{"formula": "amorphous ternary oxide containing gallium and zinc in a mole ratio of 1 to 1", "case": "O atom (bonded to 2 Ga and 1 Zn at 1.83 to 1.99 Å), defect-free, quenched sample 2", "xc": "LAK on r²SCAN geometries", "remark": "such values missed their lab check; a learned potential made the glass", "C_Q (e²qQ/h) of ¹⁷O [MHz]": -4.44}
{"formula": "TiN(111), with a full layer of O in the places of the next N, and H on one O in three, carrying the product of Mo(CO)6 → Mo(CO)5* + CO", "case": "reaction Mo(CO)5* + H2 → MoH(CO)5* + H* (with that H on an atom that held the fragment), 0.93 nm² cell, gas at 10 Pa", "xc": "transition-state theory on r²SCAN+rVV10", "remark": "not checked against measurements; the precursor's own reaction is doubtful; the saddle may be that of another motion; with estimated vibrations", "log10 of the prefactor of the reaction from the adsorbed state in s⁻¹ at 250 °C": 14.2, "log10 of the rate constant from the adsorbed state in s⁻¹ at 250 °C": 5.7}
{"formula": "amorphous InGaZnO4 quenched at 270 K/ps", "case": "Ga atom (bonded to 4 O; 3.62 Å from the defect) at an O vacancy holding two H (charge 0; as two H on metals; the missing O was bonded to 2 In and 1 Ga; nearest metals Ga at 1.8 Å, In at 2.3 Å, Zn at 2.8 Å, In at 2.9 Å and Zn at 3.5 Å)", "xc": "r²SCAN", "remark": "not checked against measurements; a learned potential made the glass; includes a lasting rearrangement of the glass; with the core hole its sign may differ", "initial-state Ga 1s core-level binding energy shift relative to the Ga average in the defect-free film [eV]": -0.02, "Ga 1s binding energy shift in the initial-state approximation, relative to the same atom without the defect [eV]": -0.27}
{"formula": "alpha-quartz SiO2", "case": "Hf_Si-H_i, charge -1, atom: Si with 4 O at 1.63 to 1.67 Å and 1 H at 1.77 Å, 1.8 Å from the defect", "xc": "HSE06 ΔSCF on r²SCAN geometries", "remark": "such values missed their lab check; the frozen core may make Si's shifts 10 to 20% too large", "E_B(Si 2p) − E_B(Si 2p, perfect crystal) [eV]": -1.84}